{"compound": "Au-Zn-Ga compound Au2ZnGa3", "space_group": "P42/mcm, No. 132", "method": "hybrid DFT (HSE06)", "remark": "doubtful: it includes the strain energy of another functional's geometry", "energy relative to the Pn-3m order [meV/atom]": 8.340}